- polar orthorhombic HfO2 (space group 29) with cation-site Sc at 6.25% and compensating O vacancies on 1.56% of the O sublattice, zero stress, single Hf30Sc2O63 SQS, homogeneous polarization switching via the tetragonal phase: PBEsol (remark: not checked against measurements) ΔEsw (switching barrier) 62.4 meV per formula unit, end-point energy difference of the switching path (final minus initial) at fixed dopant arrangement 5.3 meV per formula unit, half of the polarisation reversal 2P_s along the c-axis 50.7 μC/cm²
- polar orthorhombic HfO2 (space group 29) with cation-site Ga at 18.8% and compensating O vacancies on 4.69% of the O sublattice, zero stress, single Hf26Ga6O61 SQS, lowest-energy unconstrained switching path found, 32 f.u. reversed: r²SCAN+rVV10 (remark: not checked against measurements) ΔEsw (switching barrier) 72.8 meV per formula unit
- 5-atom Cu cluster on hydroxylated monoclinic HfO2(-111), with 2.3 terminal OH and 2.3 bridging OH per nm², most stable structure that is 3D or stands on the surface: r²SCAN+rVV10 minimum intra-cluster Cu-Cu bond length 2.27 Å, shortest distance to a surface O atom 1.97 Å, overall charge state of the cluster from Bader charge analysis 0.24 e, μ_spin(cluster), Hirshfeld 0.5 Bohr magnetons, adhesion energy from a single-point free-cluster reference at the supported geometry (positive if bound) 4.45 eV
- a shorted capacitor of tetragonal (P4mm) PbTiO3 (001) between Rh(001) electrodes, 17 cation planes thick, ending in TiO2, fcc Rh strained to fit the film, abrupt single-domain model: PBEsol on r²SCAN+rVV10 geometries (remark: the same calculation in r2SCAN+rVV10 missed its lab check; carriers spilled into the film in r2SCAN+rVV10, so barriers and fields reflect a pinned band edge, not the interface; includes any change in the interface's bonding) n-type SBH difference between polarization states (away from minus toward the electrode) 0.83 eV
- surface reaction CH2NH_ads → CH2N_ads + H_ads on Al3Sc(111), Al/Sc termination: optB88-vdW//rev-vdW-DF2 (remark: not checked against measurements) reaction energy at infinite separation of the adsorbed species 0.00 eV
- Si44N62H26 model of a-SiN:H with 20% hydrogen content, one CH4 molecule, deepest energy well in a single cell, centered 2.09 Å from the closest atom of the undisturbed matrix, with a closest H–H contact of 1.94 Å: rev-vdW-DF2 on r²SCAN+rVV10 geometries (remark: not checked against measurements; the glass is a bond-switching model) solution energy E_sol (gas-phase reference, negative = bound) 0.53 eV
- bare tungsten(110), reaction Hf(NEtMe)4 → C12H31HfN4* + H* (by C-H scission; Hf(NEtMe)4 = tetrakis(ethylmethylamido)hafnium) at a full inhibitor layer of butanal (bound by butanal → C4H7O* + ½ H2; 4.0 per nm²), supercell area 1.48 nm², p_gas = 10 Pa: transition-state theory on rev-vdW-DF2//r²SCAN+rVV10 (remark: not checked against measurements; an unconfirmed saddle; with estimated vibrations) Arrhenius activation energy at 250 °C, relative to the adsorbed state 1.88 eV, log10 of the surface reaction rate constant relative to the adsorbed state, k in s⁻¹, T = 250 °C -8.7, log10 of the reverse rate constant in s⁻¹ at 250 °C 8.3, log10 of the fraction of impinging molecules that react at 250 °C -24.7
- TaRuSi (Ima2), r2SCAN structure, axes c < a < b: PBEsol + Boltzmann transport with a constant mean free path (remark: the same calculation in r2SCAN missed its lab check; so anisotropic that a polycrystal's value can lie far from the mean) ordinary RH at 295 K (H ∥ a, low-field limit, negative if electron-like) -18.1 ×10⁻¹⁰ m³/C, low-field ordinary Hall constant at 295 K for a field applied along the b direction (positive if hole-like) -5.28 ×10⁻¹⁰ m³/C, low-field ordinary RH (295 K, H ∥ c) -3.31 ×10⁻¹⁰ m³/C, ordinary Hall effect (OHE) coefficient averaged over orientations at 295 K (weak field, negative for electrons) -8.88 ×10⁻¹⁰ m³/C
- Er-doped monoclinic HfO2 (P21/c) with Er on 12.5% of cation sites and charge-compensating vacancies on 3.12% of O sites, no applied stress, one SQS realization with cell contents Hf28Er4O62: HSE06 (remark: not checked against measurements) shortest cell edge in the pseudocubic setting 5.171 Å, intermediate pseudocubic lattice constant 5.197 Å, largest of the three pseudocubic cell lengths 5.326 Å
- hexagonal Zr (zirconium) (P6_3/mmc, hexagonal), vacancy-assisted nickel migration, replacing zirconium, with a zirconium-site vacancy as its partner: PBEsol on r²SCAN geometries (remark: not checked against measurements) in-plane migration barrier, (001) plane 0.79 eV, upper limit on the migration energy for diffusion in all three dimensions 0.79 eV, energy of the highest solute–vacancy exchange transition state above the lowest-energy solute–vacancy pair 0.79 eV, solute–vacancy binding enthalpy at 0 K (positive when the pair is bound) 0.16 eV
- cubic Au (gold) (Fm-3m, cubic), free-standing 0.62 nm thick (100) film, 3-layer slab: PBEsol on rescaled r²SCAN geometries electronic density of states at the Fermi energy, N(EF) 0.310 states/(eV atom)
- amorphous multicomponent oxide with In, Ga and Zn cations in a mole ratio of 1:3:2, O atom (bonded to 1 In, 1 Ga and 1 Zn; 2.92 Å from the defect) at an O vacancy holding two H (charge +2; as one H on metal and a hydroxyl; the missing O was bonded to 2 In, 1 Ga and 1 Zn; nearest metals Ga at 1.7 Å, In at 2.2 Å, Zn at 2.6 Å, In at 2.7 Å and Ga at 3.7 Å): r2SCAN (remark: such values missed their lab check; a learned potential made the glass) ¹⁷O quadrupole coupling constant (C_Q) 4.85 MHz, η (EFG) 0.66
- anatase TiO2:F (4 F replacing O, 1 Ti vacancy, 8-formula-unit cell), lowest-energy configuration found, zero stress, space group P2, axes of the ideal anatase cell with a ≤ b: LDA (remark: not checked against measurements; includes local shifts around the defects) mean Ti polar displacement along the a axis 0.012 Å, average polar shift of Ti in the b direction 0.012 Å, average polar shift of Ti in the c direction 0.000 Å, ionic polarization calculated from formal charges 3.1 μC/cm²
- NbI4 (Cmc21): RPBE//rev-vdW-DF2 (remark: not checked against measurements) heat of formation at 298 K from solid niobium and I2 gas at 1 bar, with harmonic phonons -0.431 eV atom⁻¹
- hcp Ru(0001) / D022 Al3Ti(112) junction, lower crystal first, 13:3 ratio of surface cells, max. strain 2%, 21° between close-packed directions of adjacent crystals: LAK + Landauer transport (remark: the same calculation in r2SCAN missed its lab check on sharp joins of pure metals; an idealized interface) specific resistance 1.62 fΩ m², ⟨R⟩ for electrons impinging from the bottom Ru lead 79.7 %, mean electron reflection probability for incidence from the upper Al3Ti 32.9 %, Landauer conductance per unit cross-sectional area 0.3465 ×10¹⁵ S/m²
- amorphous Ga-Zn oxide (Ga:Zn = 2:1), O atom (bonded to 3 Ga; 2.57 Å from the defect) at an O vacancy holding two H (charge +2; as one H on metal and a hydroxyl; the missing O was bonded to 3 Ga; nearest metals Ga at 1.6 Å, Ga at 2.0 Å, Ga at 2.7 Å, Ga at 3.4 Å and Ga at 3.4 Å): r2SCAN (remark: such values missed their lab check; a learned potential made the glass; includes a lasting rearrangement of the glass) ¹⁷O quadrupole coupling constant (C_Q) 5.80 MHz, η (EFG) 0.41
- A-type lanthanum sesquioxide, oxygen self-interstitial (O_i), charge -1, spin 1/2, about C2h symmetry, nucleus: O with 4 La at 2.35 to 2.41 Å and 1 O at 2.47 Å, 2.47 Å from the atom with the most spin, mean of 2 alike: PBEsol on HSE06 geometries (remark: this charge is never the stable one) ¹⁷O Fermi contact term -15.2 MHz, ¹⁷O anisotropic hfi parameter (A∥ − a)/2 -22.6 MHz, ¹⁷O CQ -1.18 MHz, Voronoi spin population of the atom 0.142 electrons
- c-boron nitride, vacancy on B's site, defects of charge -3 at 1 × 10²⁰ cm⁻³, no scattering by free electrons or holes: PBEsol (partly with r²SCAN force constants) + T-matrix and Boltzmann transport (remark: the same calculation in r2SCAN missed its lab check on dopants that give free carriers; the defect's scattering is probably a little low; a lower structure may have been missed; this charge state may not be the stable one) κL at 200 K 904 W/m-K, κL at 400 K 348 W/m-K, κL at 600 K 266 W/m-K
- La2Si2O7 glass, reaction Si-O + H2O → Si-OH + H-O of one molecule with one Si-O bond, one scissile bond (1.61 Å, chosen for a low TS), attacked Si center bound to 4 O, leaving-group O to 1 Si and 2 La at 115° and 144° to the scissile bond: PBE0-D3(BJ) on r²SCAN+rVV10 geometries (remark: a learned potential made the glass; the highest of 2 saddles; the attacked bond doesn't fully break) theoretical electronic gap of the cell at k = 0 in the transition state (TS) 6.70 eV
- hexagonal intermetallic Mg3Au (P6_3/mmc, hexagonal), structure optimized with r2SCAN: r²SCAN with spin–orbit coupling + Boltzmann transport with a constant mean free path (remark: the same calculation in r2SCAN missed its lab check) ordinary RH at 295 K (H ∥ a, low-field limit, negative if electron-like) 3.08 ×10⁻¹⁰ m³/C, low-field ordinary RH (295 K, H ∥ c) 1.74 ×10⁻¹⁰ m³/C, ordinary Hall effect (OHE) coefficient averaged over orientations at 295 K (weak field, negative for electrons) 2.63 ×10⁻¹⁰ m³/C
- α-cristobalite SiO2(101) terminated by 4.9 non-geminal single silanol groups per nm², reaction O-WF5* + AlHMe2 → O-WHF4* + AlMe2F (ligand swap with a co-reactant; following O-H* + WF6 → O-WF5* + HF; the grafted W is bonded to one O of the surface), 1.63 nm² surface cell: RPBE//r²SCAN+rVV10 (remark: not checked against measurements) activation barrier from the adsorbed state 0.82 eV, transition-state energy relative to the separated reactants 0.31 eV, reverse barrier from the adsorbed products 1.03 eV, overall barrier height, largest energy difference between any state and a later, higher one, counting desorption 0.82 eV
- HCOOH* + F* → HCOO* + HF* on Mo(110): rev-vdW-DF2 (remark: not checked against measurements) reaction energy at infinite separation of the adsorbed species 0.54 eV
- gaseous S(NH2)2, name: diamidosulfur: r²SCAN-D4//ωB97X-D3(BJ) (remark: not checked against measurements) VIE 8.93 eV, adiabatic ionization potential 7.86 eV
- hexagonal Ru (elemental ruthenium) (P6_3/mmc, hexagonal), oxygen at an interstitial site (O_i): RPBE (remark: not checked against measurements) relative formation energy of O (most stable site = 0) 0.00 eV
- cubic Al (aluminium) (Fm-3m, cubic), free-standing 0.69 nm thick (111) film, 3-atomic-layer slab, ordered Cl adsorption on the top side at a coverage of 7.3 × 10¹⁴ atoms/cm²: RPBE on rescaled r²SCAN geometries (remark: partly reconstructed from the ideal cut) density of states at the Fermi energy per conductor atom 0.479 states/(eV atom)
- atomic F adsorbed on bare WC(0001), ending in W, 1.14 adsorbates per nm²: rev-vdW-DF2 shortest F_ads–W_surf bond distance 2.22 Å
- H interstitial in an amorphous In-Ga mixed oxide (In:Ga = 1:2 by moles of metal), Fermi level at the conduction band edge, relative to ½H2: HSE06 (relaxed in HSE06) (remark: a learned potential made the glass; not checked against measurements) SD of E_form over sites (charge state +1) 0.28 eV, std. dev. of ΔEf among defect sites (charge state -1, only hydride sites kept at -1) 0.29 eV
- gaseous SiF2(NHtBu), name: (tert-butylamido)difluorosilicon: ωB97M-V//ωB97X-D3(BJ) Si 3p character of the excess-electron orbital in the relaxed anion 40 %, Si 3s character of the excess-electron orbital in the relaxed anion 34 %, F 2p character of the excess-electron orbital in the relaxed anion 11 %, N 2p character of the excess-electron orbital in the relaxed anion 6 %, root-mean-square (RMS) radius of the orbital occupied by the extra electron in the geometry-optimized anion 1.8 Å
- wurtzite AlN (P63mc), B on Al's site next to a vacancy of Al, charge -2, spin 1/2, about C1 symmetry, nucleus: Al with 4 N at 1.87 to 1.95 Å, 1.95 Å from the atom with the most spin: PBEsol on HSE06 geometries (remark: the isotropic part lacks core polarization) isotropic hyperfine parameter a for ²⁷Al -19.7 MHz, axial hyperfine coupling constant b of ²⁷Al with A∥ = a + 2b 0.74 MHz
- amorphous In-Ga oxide (In:Ga = 3:1), O atom (bonded to 2 In and 1 Ga; 3.68 Å from the defect) at interstitial H (charge -1; as a hydroxyl; nearest metals In at 2.6 Å, In at 2.6 Å, In at 2.6 Å, In at 2.8 Å and In at 3.1 Å): LAK on r²SCAN geometries (remark: such values missed their lab check; a learned potential made the glass; it may ionize in a larger cell; metals trap two of the electrons, and in HSE06 such forms are almost never as stable as charge +1; includes a lasting rearrangement of the glass) ¹⁷O quadrupole coupling constant (C_Q) 4.42 MHz
- the reaction Al(CH3CH(CH2)CH3)(iPr-amd)* → Al(iPr-amd)* + CH3CH(CH2)CH3* on Al/Ni-terminated NiAl(110), iPr-amd: N,N'-diisopropylacetamidinate: optB88-vdW//rev-vdW-DF2 (remark: the same calculation in rev-vdW-DF2 missed its lab check) forward barrier Ea,fwd, referenced to the adsorbed reactant 0.74 eV
- gaseous SnMeBr⁻, doublet, anion of: bromo(methyl)tin: ωB97X-D3(BJ) zero-point vibrational energy 0.962 eV, smallest harmonic wavenumber 120 cm⁻¹, highest harmonic vibrational frequency 3123 cm⁻¹